DFT results

Within DFT-LDA, C₈H₈OSe₂ (P-1, no. 2) (0.5 GPa) is found to have a directional harmonic mean hole mass ⟨1/mh*⟩⁻¹ of 2.201 m_e.